DFT results

Q: What does r²SCAN on HSE06 geometries give for Li on Zn's site next to N on O's site in InGaZnO4 in P2/m (Ga and Zn ordered in rows, charge +1, spin 1/2, on the O site with 2 Ga and 2 Zn at a mean 2.03 Å, about C1 symmetry, nucleus: Li with 4 O at 1.85 to 2.05 Å, part of the defect, 3.1 Å from the atom with the most spin) (remark: this charge is never the stable one)?
A: The isotropic HFCC of ⁷Li is -0.04 MHz, the anisotropic ⁷Li hyperfine constant b (A∥ = a + 2b) is 0.61 MHz, the ⁷Li quadrupolar coupling constant C_Q is -0.11 MHz and the ∫(ρ↑ − ρ↓) dV over the atom's Voronoi cell is 0.000 electrons.